Simulation summary

Within PBEsol+DMFT, Ta2CoAl3 (space group R-3m) is found to have a largest local d moment surviving at long times in the paramagnet of 0.258 Bohr magnetons, a max. d-shell μ_inst of 1.404 Bohr magnetons and a quasi-particle mass in units of the bare band mass of 1.195.

Within LDA, Nb2Zr4B3C (space group C2) is found to have a N(E) within ~0.2 eV of E_F of 0.710 states/eV per atom.

Within GGA-PBEsol, ZnIn2SnO6 (space group R3) (-2.4% uniaxial strain along [0001]) (remark: without LO-TO splitting) is found to have a highest optical phonon frequency at Γ of 616 cm^-1.

Within HSE06, Zr2MoAu (space group Fm-3m) is found to have a formation energy of -0.2 eV per atom.

In the lab, unstrained CuGaSe2 (chalcopyrite, I-42d) shows a band gap of 1.68 eV. copper gallium diselenide (space group I-42d) (in the CuInSe2 lattice) was studied in HSE06, where its calculated smallest direct gap equals 0.975 eV.

Within r²SCAN, PbGe3O8 (space group R-3) is found to have a formation energy of -1.4 eV per atom.

Rb2KAu3Bi2 (space group R-3m) was studied in MACE-MPA-0 (machine-learned potential), where its polycrystalline shear modulus in the Voigt-Reuss-Hill approximation equals 3.69 GPa, its Hill-averaged Young's modulus equals 10.34 GPa, its c11 equals 23.59 GPa, its c12 equals 11.90 GPa, its c13 equals 13.38 GPa and its c33 equals 37.44 GPa.

antifluorite dimagnesium carbide ((001) biaxial strain, ε = +3%) was studied in GGA-PBEsol, where its lowest zone-center optical phonon frequency (negative if imaginary) equals 333.9 cm^-1.